Compound; Case; Functional; Remark; IR band intensity per simulation cell (electric field along the surface normal) [km/mol]
alpha-cristobalite SiO2 (101) surface carrying 4.9 × 10¹⁴ single silanols/cm²; band of the umbrella of CH3 bonded to O (3 modes per cell) at the reacting site before the step O-Hf(OMe)3* → O-HfH(OMe)2* + H2C=O (earlier: Hf(OMe)4 monomer binds at O-H and loses OMe as MeOH), 1.6 nm² surface cell; r²SCAN+rVV10; not checked against measurements; 0.5